DFT results

We ran r²SCAN+rVV10 with independent particles and HSE06's gap on NaSbO2 (sodium metaantimonite) in C2/c and found that its ε_∞ (IPA) is 4.33, its polarization-dependent absorption edge shift is 1.04 eV, its theoretical maximum solar cell efficiency for a film 500 nm thick is 10.4 % and its absorption coefficient at 589 nm is 0.00 per μm.

We ran r²SCAN+rVV10 with independent particles and HSE06's gap on RbSnI3 (rubidium tin triiodide) in R3c and found that its ε_∞ (IPA) is 6.46, its polarization-dependent absorption edge shift is 0.07 eV and its absorption coefficient at 589 nm is 12.28 per μm.

We ran r²SCAN+rVV10 with independent particles and HSE06's gap on AsTeI in P3m1 and found that its ε_∞ (IPA) is 15.95, its polarization-dependent absorption edge shift is 0.00 eV and its absorption coefficient at 589 nm is 30.71 per μm.

We ran r²SCAN+rVV10 with independent particles and HSE06's gap on CsSiI3 in R3m and found that its ε_∞ (IPA) is 7.72, its polarization-dependent absorption edge shift is 0.22 eV and its absorption coefficient at 589 nm is 23.76 per μm.

We ran r²SCAN+rVV10 with independent particles and r²SCAN+rVV10's gap on KSnAs in P63mc and found that its ε_∞ (IPA) is 9.62 and its polarization-dependent absorption edge shift is 0.74 eV.

We ran r²SCAN with independent particles and HSE06's gap on MoCsAsO6 in Ima2 and found that its ε_∞ (IPA) is 4.78, its Abbe no. is 14.1, its polarization-dependent absorption edge shift is 0.19 eV, its theoretical maximum solar cell efficiency for a film 500 nm thick is 1.1 % and its absorption coefficient at 589 nm is 0.00 per μm.

We ran r²SCAN+rVV10 with independent particles and r²SCAN+rVV10's gap on Tl2PoI6 in Fm-3m and found that its ε_∞ (IPA) is 7.46 and its polarization-dependent absorption edge shift is 0.00 eV.

When Au3CsSe2 in P-3m1 is calculated with an independent-particle absorption spectrum (r²SCAN+rVV10, shifted to HSE06's gap), the ε_∞ (IPA) is 6.48, the polarization-dependent absorption edge shift is 0.04 eV and the calculated offset of the absorption edge above E_g is 0.20 eV.

When Ti12Hg7Sr5O36 in P-1 is calculated with r²SCAN with independent particles and HSE06's gap, the ε_∞ (IPA) is 5.90, the Abbe no. is 13.8, the polarization-dependent absorption edge shift is 0.05 eV and the absorption coefficient at 589 nm is 0.00 per μm.

We ran an independent-particle absorption spectrum (r²SCAN, shifted to HSE06's gap) on Sn2ZnIr2Ti2 in I-42d and found that its ε_∞ (IPA) is 19.74, its IPA birefringence Δn(0) in the static limit is 0.146, its static refractive index in the independent-particle approximation is 4.44, its polarization-dependent absorption edge shift is 0.07 eV and its calculated offset of the absorption edge above E_g is 0.13 eV.

When ZnSe2O5 (zinc diselenite) in Pbcn is calculated with r²SCAN with independent particles and HSE06's gap, the ε_∞ (IPA) is 3.92, the Abbe no. is 27.8, the polarization-dependent absorption edge shift is 0.21 eV and the absorption coefficient at 589 nm is 0.00 per μm.

We ran r²SCAN+rVV10 with independent particles and r²SCAN+rVV10's gap on Rb2GaBiH2 in Imm2 and found that its ε_∞ (IPA) is 6.82 and its polarization-dependent absorption edge shift is 0.57 eV.